DFT results

When aqueous Si-N scission with the HF/H3O⁺ pair as the etchant (SiF3-N(CH3)2 cluster for SiCN) (3 additional explicit water molecules, 1 M preassociated etchant, associative pathway) is calculated with ωB97M-V/SMD//B3LYP-D4 (remark: this method missed its lab check; the change with temperature is unreliable; ωB97M-V's Si-N barriers are far below those from measured etch rates), the Gibbs free energy barrier at 80 °C (largest rise from the reactants or any preceding minimum) is 69.8 kJ mol⁻¹ and the log10 of the per-bond transition state theory rate in s⁻¹ at 80 °C with 1 M preformed etchant complex is 2.5.
When a surface O atom (bonded to 2 Sn, and to Ga of the adsorbate; 0.7 Å below the adsorbate-free surface's top heavy atom; one of 2 alike) beside the adsorbed product of the step O-H* + O-GaMe2* → (O)2GaMe* + CH4 (earlier: GaMe3 binds at O-H and loses Me as CH4) on rutile SnO2(110) bearing terminal and bridging OH at 4.7 and 4.7 nm⁻² respectively (surface coverage 0.78 nm⁻²) is calculated with r²SCAN on r²SCAN+rVV10 geometries (remark: the product may have lower forms), the Bader effective charge of oxygen in the ground state is -1.27 e, the Bader charge on core-ionised O, counting the hole's positive charge is -0.79 e and the range of initial-state O 1s core-level shifts among like atoms (max − min) is 0.05 eV.
When the band of the O-H stretch of hydrogen-bonded OH bonded to Si (one mode per cell) at the reacting site after the step O-H* + Hf(NEt2)4 → O-Hf(NEt2)3* + HNEt2 on α-cristobalite SiO2(101) with 4.9 single silanols per nm² (1.6 nm² cell) is calculated with GGA-PBEsol (remark: the product may have lower forms), the mean bond length ⟨r⟩ of the stretching bonds is 1.071 angstrom.
When the etch step (*Si)2(*SiH)Si(NH2) + HCl(g) → (*Si)2(*SiH)SiCl + NH3(g) (HCl replacing NH2) on Si(100)-(2×1) fully covered by NH2–Si–Si–H dimers, all oriented the same way within the row (1.18 nm² slab model) is calculated with HSE06-D3(BJ)//r²SCAN+rVV10 (remark: not checked against measurements; a proton is already shared or passed in the adsorbed state), the E_ads of the reactant (negative if bound) is -0.90 eV.
When aqueous [Zr(C3H2O4)(OH)(H2O)4]⁺ (distorted pentagonal bipyramidal, singlet, ligand bound by 2 carboxyl O; ligand, in any protonation state: malonate) is calculated with ωB97M-V/SMD//B3LYP-D4 with no outer waters, the Wiberg bond order of the Zr–O(carboxyl) bond is 0.57, the WBI of the Zr–O(hydroxide) bond is 1.08, the minimum Zr–water Wiberg bond order is 0.31 and the max Wiberg BO for Zr–aqua bonds is 0.35.
When the removal of one surface atom as H2O(g) on (010) surface of α-MoO3 with 5.4 HCl per nm² adsorbed on the clean surface (A = 1.29 nm² per surface cell) is calculated with rev-vdW-DF2//r²SCAN+rVV10 (remark: not checked against measurements; a rebuilt layer, which a real surface needn't reach; an upper bound; the slab may be too thin), the energy required for removal at the least strongly held site found, any ligands being taken from the surface is 3.74 eV.
We ran HSE06+D3(BJ)//r²SCAN+rVV10 on Nb4 cluster on defective freestanding 1L-MoS2, with 1 of every 16 top-face S atoms missing (most stable cluster geometry obtained, surface reaction not included) (remark: the same calculation in r2SCAN+rVV10 missed its lab check; rests on an intact structure that is metastable against reacting with the surface; the flat form isn't level) and found that its energy released per atom on forming the adsorbed cluster from free gas-phase atoms (positive if exothermic) is 5.17 eV.
When Ge on As's site at the perfect screw dislocation in GaAs (F-43m) (Burgers vector 1/2⟨110⟩, line along ⟨110⟩, core structure: glide set, reconstructed with a double period, one defect per 16.0 Å of line) is calculated with r²SCAN (remark: this method missed its lab check in Si), the defect–dislocation binding energy for q = -1, positive for attraction is 0.51 eV.
When a near-interface Si-O bond in HfO2/SiO2 on Si(110) (1.0 Å into the amorphous SiO2 from interface 1, the upper (110) face of Si against SiO2, total charge 0, reaction: among the atoms of Si-O + H2, a step that breaks H-H and forms O-H and Si-H) is calculated with r²SCAN+rVV10 (remark: one path at one site in one model; may include a change elsewhere in the stack; not checked against measurements), the final-state energy relative to the isolated neutral site and gas-phase H2 is 1.73 eV.
When Rh(CH2CHCH2)(CO)2 + HBr → RhH(CH2CHCH2)Br(CO)2 (gas phase, oxidative addition) is calculated with ωB97M-V//ωB97X-D3(BJ) (remark: this method missed its lab check on activation energies), the enthalpy of the singlet transition state relative to the separated reactants at 298 K is 42.9 kJ mol⁻¹.
We ran r²SCAN on an In atom (bonded to 5 O; to 6 O without the defect; 2.45 Å from the defect) at an O vacancy holding one H (charge -1; as H on metal; the missing O was bonded to 1 In and 3 Zn; nearest metals Zn at 1.7 Å, Zn at 1.9 Å, Zn at 2.0 Å, In at 2.4 Å and Zn at 3.6 Å) in amorphous InGaZnO_x (In/Ga/Zn molar ratio 1/1/4) (remark: such values missed their lab check, which had only other elements; a learned potential made the glass; it may ionize in a larger cell; metals trap two of the electrons, and in HSE06 such forms are almost never as stable as charge +1; includes a lasting rearrangement of the glass) and found that its ¹¹⁵In quadrupolar coupling constant C_Q is -234 MHz and its quadrupolar asymmetry parameter η_Q is 0.82.
When P21/c HfO2 with 9.38% of the cations replaced by Sc and 9.38% by P (stress-free, Hf26Sc3P3O64 SQS supercell, one configuration) is calculated with GGA-PBEsol (remark: not checked against measurements), the ΔE relative to the polar Pca2_1 phase is -54.7 meV per formula unit.
When Zn on Cu's site in Cu2O (Pn-3m) (net spin 0 μB at charge +1 and 1 μB at charge 0) is calculated with r²SCAN (remark: this method missed its lab check), the transition level ε(+/0) measured from the VBM is 0.46 eV and the transition level ε(+/0) measured down from the CBM is 0.33 eV.
When Ge on Al's site next to Hf on Al's site in alpha-Al2O3 (R-3c) (charge -2, atom: Hf with 6 O at 1.98 to 2.21 Å, part of the defect) is calculated with r²SCAN, the ground-state partial charge on hafnium from Bader analysis is 2.43 e.
We ran r²SCAN+rVV10 on the removal of one surface atom as PdBr2(g) on Pd(111) slab, initially bare, with Br surface coverage of 3.8 atoms per square nanometre (A = 0.79 nm² per surface cell) (remark: not checked against measurements; an upper bound; its electronic state is in doubt; r2SCAN+rVV10's magnetism here may be an artefact) and found that its energy required for removal at the least strongly held site found, any ligands being taken from the surface is 6.36 eV.
We ran collision-limit rate theory on PBE0-D3(BJ)//ωB97X-D3(BJ) on the gas-phase protolysis TaH3I2 + H2 → TaH4I + HI (remark: the same calculation in ωB97M-V missed its lab check on rates; no saddle was found, and the real rate may be far lower) and found that its log10 of the upper-bound bimolecular rate constant in cm³/(molecule·s) at 100 °C (high-pressure limit) is -33.9, its log10 of the upper-bound bimolecular rate constant in cm³/(molecule·s) at 200 °C (high-pressure limit) is -28.4, its log10 of the upper-bound bimolecular rate constant in cm³/(molecule·s) at 300 °C (high-pressure limit) is -24.8 and its log10 of the upper-bound bimolecular rate constant in cm³/(molecule·s) at 400 °C (high-pressure limit) is -22.3.